Simulation summary

r2SCAN+rVV10 predicts that interstitial C at the coincidence interface of Al-terminated θ-CuAl2(001) with two sheets of graphene (most stable interstitial site, one solute atom per 1.08 nm², matched at 3:20 surface cells, rotated by 15°, graphene strained by 3.5% and -0.4%) (remark: not checked against measurements; an idealized interface, with no sites tried inside the graphene) has a segregation energy, E_seg, with the solute at an interstitial site in bulk CuAl2 as reference (negative for attraction) of 0.07 eV. DFT (r2SCAN) gives interstitial B at the (112)[1-10] symmetric tilt grain boundary in θ-CuAl2 (most stable interstitial site, one solute atom per 0.83 nm²) (remark: not checked against measurements) a segregation energy, E_seg, with the solute at an interstitial site in bulk CuAl2 as reference (negative for attraction) of -0.01 eV. DFT (r2SCAN) gives interstitial N at the metastable form of the coincidence interface of Al-terminated θ-CuAl2(001) with N-terminated WC-type TaN(0001) (most stable interstitial site, one solute atom per 1.08 nm², matched at 3:15 surface cells, rotated by 15°, TaN strained by 0.1% and -3.7%) (remark: not checked against measurements; an idealized interface, with no sites tried inside the TaN; the clean interface may be only metastable; a lower structure may exist) a segregation energy, E_seg, with the solute at an interstitial site in bulk CuAl2 as reference (negative for attraction) of -0.23 eV.